Computed values

According to LDA, rhombohedral Te<sub>2</sub>Se [R3m] (ε<sub>biax</sub> = -1% in the (0001) plane) has a strain-induced change in total energy of 1.338 meV per atom and a half-trace of the in-plane stress tensor (compression negative) of -0.742 GPa.

According to r2SCAN, tetragonal GaAl<sub>4</sub>N<sub>2</sub>P<sub>3</sub> [I-4m2] has a formation energy from the elements of -0.77 eV/atom.

At the PBEsol level, orthorhombic intermetallic WNi<sub>2</sub> [Immm] (+2% biaxial (001) strain at constant perpendicular cell length) shows a lowest Γ-point phonon frequency excluding acoustic modes (imaginary reported as negative) of 129.4 cm⁻¹.

According to r2SCAN, trigonal intermetallic CaAu<sub>2</sub>AgZn<sub>2</sub> [P-3m1] (ε<sub>biax</sub> = -2% in the (0001) plane) has a lowest Γ-point phonon frequency excluding acoustic modes (imaginary reported as negative) of 60.76 cm⁻¹.

According to r2SCAN, WRhNi4 [F-43m] has a density ρ of 12.44 g cm⁻³, a mean nearest-neighbour distance of 2.441 angstrom, a length of lattice vector a of 6.531 angstrom and an average nearest-neighbor distance at the 16-coordinate Rh site of 2.738 angstrom.

At the PBEsol+SOC level, trigonal HIrS<sub>2</sub> [P3m1] (remark: doubtful) shows a harmonic average of the effective mass of holes over crystal directions of 1.050 m0.

At the PBEsol level, Sn2GeSi9 [P3m1] shows an elastic Debye temperature θ<sub>D</sub> of 413.5 K.

At the r2SCAN level, rhombohedral scandium sulfide (Sc<sub>3</sub>S<sub>2</sub>) [R-3m] (strained +4.5% in shear between [11-20] and [0001]) (remark: without LO-TO splitting) shows a top zone-centre optical mode of 351 cm⁻¹.

At the optB88-vdW level, tetragonal GaB<sub>2</sub>N<sub>2</sub>P [I-4m2] (ε<sub>biax</sub> = -1.5% in the (110) plane) shows a calculated smallest direct gap of 1.111 eV.

According to PET-MAD-S 1.6 (machine-learned potential), Cd2Zn4Se4STe [P1] has a shear modulus (VRH average) of 22.29 GPa, an isotropic Young's modulus in the Voigt–Reuss–Hill (VRH) scheme of 58.93 GPa, a ν<sub>H</sub> of 0.322, a longitudinal sound velocity v<sub>l</sub> (polycrystalline) of 3.991 km/s, a v<sub>t</sub> (polycrystal) of 2.046 km/s and an elastic Debye temperature θ<sub>D</sub> of 233.4 K.

At the r2SCAN level, orthorhombic potassium copper oxide (KCuO) [Cmcm] shows a lowest Γ-point phonon frequency excluding acoustic modes (imaginary reported as negative) of 45.53 cm⁻¹, a mean clamped-ion dielectric constant of 3.632 and a mean long-wavelength refractive index of 1.906.

According to r2SCAN, rhombohedral calcium cadmium selenide (CaCdSe<sub>2</sub>) [R-3m] (remark: without LO-TO splitting) has a top zone-centre optical mode of 209 cm⁻¹.